Calculated properties

r2SCAN on HSE06 geometries predicts that the complex formed by a Ti dopant on an In site and a Zn dopant on an In site (TiIn–ZnIn) in bixbyite In2O3 [Ia-3, #206] (charge +1, spin 1/2, on the In site with 6 O at a mean 2.19 Å and the In site with 6 O at a mean 2.19 Å, about C1 symmetry, nucleus: Ti with 6 O at 1.88 to 2.16 Å, part of the defect, 5.7 Å from the atom with the most spin) (remark: a lower, rearranged state exists) has a net spin on the atom (in its Voronoi cell) of -0.001 electrons.